Calculated properties

Within HSE06-D3(BJ)//r2SCAN+rVV10, the etch step (*Si)(*SiH)2Si(OH) + H2O(g) → (*Si)(*SiH)Si(OH)2 + *SiH2 (H2O breaking the Si-Si chain bond) on Si(110), with one H on each top Si atom (1.25 nm² cell) (remark: not checked against measurements) is found to have an adsorption energy of the pre-reaction complex (negative if exothermic) of -0.34 eV, an E(product) − E(separated reactants) of 0.36 eV and a net energy change from non-interacting reactants to product at the preferred site among those tested of 0.23 eV.
Within RPBE//r2SCAN+rVV10, the reaction Hf-N-H* + SiH2I2 → Hf-N-SiH2I* + HI (next cycle's ligand exchange; following N-H* + HfCl4 → N-HfCl3* + HCl and then N-HfCl3* + NH3 → N-HfCl2(NH2)* + HCl and then N-HfCl2(NH2)* + NH3 → N-HfCl(NH2)2* + HCl and then N-HfCl(NH2)2* + NH3 → N-Hf(NH2)3* + HCl; the grafted Hf is bonded to one N and two NH2 of the surface) on beta-Si₃N₄ (0001) surface, 6.0 NH₂/nm² + 6.0 NH/nm² (A = 1.50 nm² per surface cell) (remark: not checked against measurements) is found to have a precursor-state adsorption energy before reaction (negative = bound) of -0.68 eV, a reaction energy from separated reactants to separated products of 0.16 eV, a reaction energy to the adsorbed product state, referenced to the separated reactants, before desorption of -1.19 eV and an E_des of the gaseous product of 1.35 eV.
The ligand transfer F* + BBr3 → Br* + BFBr2, which hands Br to a top Al atom (originally bonded to 3 O and 3 F) on fluorinated α-Al₂O₃(0001) with 15.3×10¹⁴ F/cm² (surface area of 1.37 nm² per cell) was studied in rev-vdW-DF2//r2SCAN+rVV10 (remark: not checked against measurements), where its adsorption energy of the unreacted molecule (negative = exothermic) equals -0.29 eV and its net reaction energy including product desorption, relative to the separated reactants, for the lowest-energy surface form found equals 0.76 eV.
Within HSE06-D3(BJ)//r2SCAN+rVV10, the etch step (*O)3SiF + Cl(g) → (*O)2SiClF + *O• (Cl• breaking the Si-O back bond, from the Si side) on α-cristobalite SiO₂(101) with a surface fluorine density of 4.9 nm⁻² (simulation cell of 1.63 nm²) (remark: not checked against measurements; without the halogen atom's spin-orbit coupling) is found to have an adsorption energy of the pre-reaction complex (negative if exothermic) of -0.14 eV and an E(product) − E(separated reactants) of 1.05 eV.